First-principles data

RuNiAg2 in R3m; r2SCAN (remark: doubtful: it includes the strain energy of another functional's geometry); E_form 0.29 eV/atom